Calculated properties

Fe2Ga2Ir2VZr (space group #115)
functional: DFT (r2SCAN)
formation energy: -0.44 eV per atom

C6H12S2 (space group #2)
functional: rVV10
formation energy: -0.17 eV per atom

Hf3PtS4Te4 (space group #160)
functional: DFT (r2SCAN)
formation energy: -1.12 eV per atom

Fe4Ge4Hf2Ta (space group #71)
functional: MACE-MPA-0 (machine-learned potential)
formation energy: -0.36 eV per atom

O8PbSb2Sn (space group #12)
functional: rSCAN
remark: doubtful: it includes the strain energy of another functional's geometry
formation energy: -1.48 eV per atom

Bi2O4Pb (space group #12)
functional: hybrid DFT (HSE06)
formation energy: -0.91 eV per atom

Al5IrNi3Ru (space group #2), P-1 atomic arrangement with 33% mixed pairs
functional: hybrid DFT (HSE06)
remark: doubtful: it includes the strain energy of another functional's geometry
formation energy: -0.65 eV per atom

ordered Cd0.2Zn0.8Se0.2Te0.8 (space group #44)
functional: DFT (r2SCAN)
formation energy: -0.61 eV per atom

GeNdSi (space group #63)
functional: DFT (r2SCAN)
formation energy: -0.55 eV per atom

O3Sn2Zn (space group #11)
functional: r2SCAN+rVV10
formation energy: -1.36 eV per atom

Br6Ge2Sr (space group #12)
functional: hybrid DFT (HSE06)
remark: doubtful: it includes the strain energy of another functional's geometry
formation energy: -1.17 eV per atom

Pb7SSe4Te2 (space group #166)
functional: optB88-vdW
remark: doubtful: it includes the strain energy of another functional's geometry
formation energy: -0.63 eV per atom

LaSSbZn (space group #166)
functional: DFT (r2SCAN)
formation energy: -1.34 eV per atom

AsSb2Te (space group #12)
functional: PET-MAD-S 1.6 (machine-learned potential)
remark: doubtful
formation energy: 0.06 eV per atom

B3Ga2InN6 (space group #189)
functional: DFT-LDA
remark: doubtful: it includes the strain energy of another functional's geometry
formation energy: 0.45 eV per atom

Co5Mn2Pt (space group #99)
functional: PET-OMat-S (machine-learned potential)
formation energy: -0.02 eV per atom

CrO6RbTe (space group #149)
functional: DFT-LDA
remark: doubtful: it includes the strain energy of another functional's geometry
formation energy: -1.68 eV per atom

AlIn6La8Tl (space group #42)
functional: DFT (PBEsol)
formation energy: -0.44 eV per atom

BaO3Sr2 (space group #12)
functional: DFT (PBEsol)
formation energy: -2.72 eV per atom

Bi2O6Pb (space group #162)
functional: DFT (r2SCAN)
formation energy: -1.02 eV per atom

HfU2 (space group #191)
functional: LDA+SOC
formation energy: 0.06 eV per atom

ordered Cd0.2Hg0.4Zn0.4Te (space group #160)
functional: AM05
remark: doubtful: it includes the strain energy of another functional's geometry
formation energy: -0.30 eV per atom

SrCdGe2As4 (space group P1)
functional: DFT (r2SCAN)
formation energy: -0.36 eV per atom

CuIn4Y5 (space group #123)
functional: AM05
remark: doubtful: it includes the strain energy of another functional's geometry
formation energy: -0.47 eV per atom